{"formula": "cubic Co16Mn8Si7B", "sg": "#225", "xc": "DFT (r2SCAN)", "bulk modulus [GPa]": 241}
{"formula": "monoclinic Ga3MoZr", "sg": "#15", "xc": "DFT-PBEsol", "formation energy from the elements [eV atom⁻¹]": -0.32}
{"formula": "BeO", "sg": "F-43m", "xc": "DFT (r2SCAN)", "mass density [g/cc]": 3.04, "E_hull (compound itself excluded from the hull) [meV atom⁻¹]": 7, "cohesive energy [eV atom⁻¹]": 6.29, "observed": "BeO (P63mc): cohesive energy 1172 kJ/mol (heats of formation); BeO (α, P63mc): density 3.01 g/cm³"}
{"formula": "orthorhombic WSc2O5", "sg": "#58", "xc": "DFT (r2SCAN)", "formation energy from the elements [eV atom⁻¹]": -3.12}
{"formula": "Be2TeSe", "sg": "Pmn21", "xc": "r2SCAN+rVV10", "magnetization M [μB/atom]": 0.00}
{"formula": "rhombohedral InSbSe3", "sg": "#160", "case": "no spin", "xc": "r2SCAN+rVV10", "mass density [g/cc]": 5.51, "cohesive energy [eV atom⁻¹]": 3.14, "observed": "InSbSe3 (α, orthorhombic): density 6.07 g/cm³"}
{"formula": "CoSbF6", "sg": "P-1", "xc": "r2SCAN+U+rVV10", "formation energy from the elements [eV atom⁻¹]": -2.40}
{"formula": "monoclinic ReMgN3", "sg": "#9", "xc": "DFT (r2SCAN)", "mass density [g/cc]": 4.87, "cohesive energy [eV atom⁻¹]": 5.07}
{"formula": "monoclinic Ni2Cu3AgGe2S8", "sg": "#3", "xc": "DFT (r2SCAN)", "mean atomic volume [Å3/atom]": 18.7}
{"formula": "triclinic In3ScO6", "sg": "#2", "xc": "DFT (r2SCAN)", "calculated VBM–CBM gap [eV]": 2.53}
{"formula": "tetragonal CoLi2H2", "sg": "#139", "xc": "r2SCAN+rVV10", "maximum local moment m_max [μ_B]": 1.24, "saturation magnetisation μ_0M_s [T]": 0.32, "abs(P(E_F)) [%]": 35, "energy change from FM to the most stable non-FM ordering [meV per magnetic atom]": 7}
{"formula": "trigonal Os8ZrB", "sg": "#162", "xc": "DFT (r2SCAN)", "shear modulus μ [GPa]": 117, "elastic modulus [GPa]": 316}
{"formula": "triclinic WSc2Te5", "sg": "#2", "xc": "r2SCAN+rVV10", "formation energy from the elements [eV atom⁻¹]": -0.91}
{"formula": "WFe3P2", "sg": "Pmn21", "case": "(110) surface", "xc": "DFT (r2SCAN)", "γ_surf [J/m^2]": 1.90}
{"formula": "cubic Mo8SrO24", "sg": "#200", "xc": "DFT (r2SCAN)", "mean atomic volume [Å3/atom]": 13.2}
{"formula": "HfSe", "sg": "P-6m2", "xc": "DFT (r2SCAN)", "shear modulus μ [GPa]": 82.6, "elastic modulus [GPa]": 206}